First-principles data

V4Ru3Ir [Pmmm] | r²SCAN | unsigned on-site spin magnetic moment (Ru, w/ SOC) 0.21 Bohr magnetons | unsigned on-site spin magnetic moment (Ir, w/ SOC) 0.16 Bohr magnetons | net spin magnetisation including spin-orbit coupling 4.20 μB per formula unit
MgHfTeO6 [P-31c] | r²SCAN | ⟨q_Bader⟩(Mg) 1.79 e | ⟨q_Bader⟩(Hf) 2.72 e | ⟨q_Bader⟩(Te) 3.43 e | ⟨q_Bader⟩(O) -1.32 e
Ta6Si5 [Ibam] | r²SCAN | calculated band gap 0.00 eV
Y6Co2Bi [Immm] | r²SCAN | density of states at the Fermi energy 0.55 per eV per atom
RbCuAu2S2 [C2/m] | r2SCAN+rVV10 | electric field gradient V_zz at Rb -2.59 ×10²¹ V/m² | η of the EFG at Rb 0.89 | Rb NQCC (absolute value) 8.37 MHz | position of the highest-frequency peak in the rubidium NQR spectrum 4.71 MHz | electric field gradient V_zz at Cu -7.38 ×10²¹ V/m² | η of the EFG at Cu 0.18
HfCu2 [I4/mmm] | r²SCAN | total DOS at the Fermi energy calculated with SOC 0.48 per eV per atom | spin-orbit-corrected cohesive energy E_coh 4.73 eV/atom
LiBaGaN2 [C2/m] | r2SCAN shifted to the HSE06 gap | index of refraction at 20° to the a-axis for a wavelength of 589 nm 2.56 | refractive index (589 nm, 11° from c) 2.74 | real part of the refractive index for E ∥ b at 589 nm 2.87
Ag2Au2Zn [C2/c] | r²SCAN | ΔE_f -0.10 eV/atom
CuMgF6 [R-3] | r²SCAN | ⟨q_Bader⟩(Cu) 1.87 e | ⟨q_Bader⟩(Mg) 1.81 e | ⟨q_Bader⟩(F) -0.61 e
Nb2CrFe [P4/mmm] | r²SCAN | 4d-projected electron count per Nb site in the occupied bands 4.3 | normalized first moment of the occupied Nb 4d projected density of states about E_F -2.38 eV | 3d-projected electron count per Cr site in the occupied bands 5.2 | normalized first moment of the occupied Cr 3d projected density of states about E_F -1.61 eV | 3d-projected electron count per Fe site in the occupied bands 6.8 | normalized first moment of the occupied Fe 3d projected density of states about E_F -2.13 eV
Mo4GaAlC2 [P-6m2] | r²SCAN | real part of the dielectric constant at a wavelength of 633 nm -4.0 | ε″(633 nm) 13
SrLaIn6 [P4/mmm] | r²SCAN (remark: metallic, and in good metals electrons carry most of the heat) | bulk modulus divided by modulus of rigidity 1.69 | speed of sound (longitudinal) 3.42 km s⁻¹ | transverse elastic wave velocity v_t 1.96 km s⁻¹ | average elastic wave velocity v_m 2.18 km s⁻¹ | characteristic Debye temperature Θ 215 K | minimum lattice thermal conductivity κ_min 0.45 W m-1 K-1
FeCo7Ni4 [P-1] | r2SCAN + SOC | magnetocrystalline anisotropy coefficient 0.77 MJ/m³ | magnetocrystalline anisotropy energy 0.053 meV per magnetic atom | μ₀H_K 1.1 T | magnetic hardness parameter √(K/(μ₀M_s²)) 0.58 | theoretical maximum energy product 572 kJ/m³ | spin magnetization μ₀M 1.70 T
GaAlBi [P2_1/m] | r²SCAN | width of the energy range where the principal components of Re ε differ in sign 0.00 eV | avg. Im ε_inter for λ from 800 to 2500 nm 67
CsLaCdBr6 [P-31c] | r2SCAN+rVV10 | conduction-band density-of-states effective mass 1.2 mₑ | electron effective density of states (Nc) at room temperature 3.3e+19 cm^-3 | splitting between the lowest and second-lowest conduction bands 0.00 eV | m_h* 10 mₑ | valence band DOS mass 10 mₑ | valence-band effective DOS at room temperature 8.1e+20 cm^-3
BaSb2P [C2/m] | r2SCAN+rVV10 | B_0 37 GPa